DFT results

We ran r²SCAN on Cd2LaPt (Cmcm) and found that its formation energy is -0.76 eV per atom.

We ran GGA-PBEsol on Ag2YGaGeO6 (C2) and found that its formation energy is -1.71 eV per atom.

We ran SCAN on CuIn3 (Pm-3m) (remark: doubtful: it includes the strain energy of another functional's geometry) and found that its formation energy is 0.18 eV per atom.

We ran optB88-vdW on Y3TaCo8 (R3m) (remark: doubtful: it includes the strain energy of another functional's geometry) and found that its formation energy is -0.19 eV per atom.

When ordered Hf0.5Ti0.5Se2 (C2) is calculated with r²SCAN (remark: doubtful: it includes the strain energy of another functional's geometry), the formation energy is -1.41 eV per atom.

When Cd3ZnO4 (Cmmm) is calculated with MACE-MPA-0 (machine-learned potential), the formation energy is -1.19 eV per atom.

When In4BPSb4 (R3m) is calculated with HSE, the formation energy is 0.21 eV per atom.

When TaSe2 (P4_2/mnm) is calculated with SevenNet-l3i5 (machine-learned potential), the formation energy is -0.57 eV per atom.

When Ga2AlP3 (Cm) (Cm atomic arrangement with 44% mixed pairs) is calculated with r²SCAN, the formation energy is -0.59 eV per atom.

In the lab, HfSiO4 (hafnon (zircon structure), I41/amd) shows a formation enthalpy of -2050.6 kJ/mol (298 K, drop solution calorimetry). When HfSiO4 (P-4m2) is calculated with SevenNet-l3i5 (machine-learned potential), the formation energy is -2.63 eV per atom.

When TaNi2P2 (P-3m1) is calculated with r²SCAN, the formation energy is -0.69 eV per atom.

We ran HSE on Co2AuCuSn4 (P-3m1) and found that its formation energy is 0.09 eV per atom.

We ran r²SCAN on AgSbSn (R-3m) (remark: doubtful: it includes the strain energy of another functional's geometry) and found that its formation energy is 0.16 eV per atom.

When Y5HfZn6 (Immm) is calculated with GGA-PBEsol, the formation energy is -0.31 eV per atom.

When BaSe2S (P-421m) is calculated with r²SCAN, the formation energy is -1.22 eV per atom.

When Ca2MnSbO6 (C2/m) is calculated with GGA-PBEsol (remark: not the ground state), the formation energy is -2.25 eV per atom.